With HISS, we obtain for Cs1 I4 K1 Pd1 (space group No. 47) a theoretical E_gap of 2.29 eV.
Calculations on L12 NbRu3 (space group No. 221) (under uniaxial strain of +2% in the [001] direction) with LDA (remark: without LO-TO splitting) yield a highest Γ-point phonon frequency of 213 1/cm.
With PBEsol, we obtain for As3 In7 N3 Sb1 (space group No. 44) (under uniaxial strain of -0.8% in the [001] direction) (remark: without LO-TO splitting) a highest Γ-point phonon frequency of 482 1/cm.
Calculations on Be2 Cd1 Se4 Zn1 (space group No. 6) with PBEsol yield an ε(0) of 9.6.
With PBEsol, we obtain for Mg1 Mn1 Si1 (space group No. 129) a net magnetic moment μ of 0.54 Bohr magnetons per atom.
Calculations on Cu2 In4 Ni1 (space group No. 166) with PBEsol yield a density of states N(E) averaged over approximately E_F ± 0.2 eV of 0.428 states/eV per atom, a Hill-averaged shear modulus G_H of 24.22 GPa, a Hill Young's modulus E_H of 66.21 GPa, an elastic stiffness coefficient c11 of 107.8 GPa, an elastic stiffness coefficient c12 of 71.53 GPa and an elastic stiffness coefficient c13 of 69.16 GPa.
Calculations on Li4RaSb2 (space group R-3m) with PBEsol yield an atomic volume of 24.8 Å³ per atom.
With PBEsol, we obtain for In1 K1 S1 (space group No. 11) (under biaxial strain of +2% in the (001) plane) a lowest zone-center optical phonon frequency (negative if imaginary) of 49.35 1/cm, an average high-frequency dielectric constant of 7.104 and an orientationally averaged refractive index in the long-wavelength limit of 2.665.